First-principles data

DFT (r2SCAN) predicts that YZnAlC2 (P3m1) has a volume per atom of 12.9 Å³/atom.
r²SCAN+rVV10 gives hexagonal NaSiBO4 (P6_3) a magnetic moment of 0.00 μB per atom.